At the DFT-r2SCAN level, monoclinic LiNiO2 (lithium nickel oxide) (C2/m) shows a density of 4.87 g/cm³, an energy above competing phases of 6 meV/atom and a cohesive energy of 4.53 eV/atom. Experiment gives LiNiO2 (layered, R-3m) a density of 4.8 g/cm³ (theoretical (crystallographic) density). At the DFT-r2SCAN level, cubic Rb2LuIO6 (Fm-3m) shows a formation energy of -1.80 eV per atom. According to DFT-r2SCAN, monoclinic Zr5TiO2 (C2) has a density of 6.45 g/cm³, an energy above competing phases of 45 meV/atom, a cohesive energy of 6.34 eV/atom and a states at Fermi level of 0.73 per eV per atom. According to r2SCAN+U, K2FeP2O7 (P-421m) has a formation energy of -2.43 eV per atom.